According to r²SCAN+rVV10, a surface O atom (bonded to 2 Si, and to Hf of the adsorbate; 0.5 Å below the adsorbate-free surface's top heavy atom) beside intact adsorbed HfCp2Cl2 on dried amorphous SiO2 surface with strained, exposed Si and a free OH density of 1.4 nm⁻² (at a coverage of 0.69/nm²) (remark: one small patch, and a learned potential made the glass; the surface is metastable, as it has a lower form) has a smallest bond length d(O–Si) of 1.70 Å, a longest O–Si bond length of 1.92 Å and a bond length between surface O and adsorbate Hf of 2.14 Å.